Computed values

r2SCAN meta-GGA predicts that gallium tantalate (Pc, monoclinic) has a magnetic moment per atom of 0.0 μ_B/atom.

r2SCAN meta-GGA predicts that Lu₄Pt₇As₆ (Im3̄m, cubic) has a magnetic moment per atom of 0.0 μ_B/atom.

r2SCAN+rVV10 gives KEuCl3 (R-3) (remark: the magnetic order is undecided) a magnetic moment per atom of 1.4 μ_B/atom.

r2SCAN meta-GGA gives Ti3VNi3 (P-6m2) a magnetic moment per atom of 0.0 μ_B/atom.

r2SCAN meta-GGA gives La₃RhAu₅ (Amm2, orthorhombic) a magnetic moment per atom of 0.0 μ_B/atom.

r2SCAN+D4 gives silver(I) iodide (Fm3̄m, cubic) a magnetic moment per atom of 0.0 μ_B/atom.

DFT (PBE) gives chalcopyrite silver aluminum disulfide a magnetic moment per atom of 0.0 μ_B/atom.

HSEsol gives Ca₂YInS₄ (Cmmm, orthorhombic) a magnetic moment per atom of 0.0 μ_B/atom.

r2SCAN+rVV10 gives aluminium oxybromide (Pmmn, orthorhombic) a magnetic moment per atom of 0.0 μ_B/atom.

DFT (PBE) gives L21 Ni₂NbAl a magnetic moment per atom of 0.0 μ_B/atom.

r2SCAN+rVV10 gives YCoTe (F-43m) a magnetic moment per atom of 0.0 μ_B/atom.

r2SCAN+rVV10 predicts that Tl₂ZnS₂ (Ibam, orthorhombic) has a magnetic moment per atom of 0.0 μ_B/atom.